Calculated properties

We ran LAK on r2SCAN geometries on an H atom (of a hydroxyl; nearest O at 0.974 and 2.27 Å; its O has In at 2.23 Å (which has 5 O), In at 2.28 Å (6 O), In at 2.52 Å (6 O)) at interstitial H (charge +1; as a hydroxyl; nearest metals In at 2.4 Å, In at 2.6 Å, Ga at 2.9 Å, In at 3.0 Å and Ga at 3.1 Å) in InGaZnO4 with an amorphous structure (remark: such values missed their lab check, which had only other elements; a learned potential made the glass) and found that its nuclear quadrupole coupling constant C_Q of ²H is 0.276 MHz and its EFG asymmetry parameter η is 0.08.